Crystal & Symmetry & Theory & Static relative permittivity \\
\hline
LiMg$_{6}$GaO$_{8}$ & P4/mmm & GGA-PBE & 16.0 \\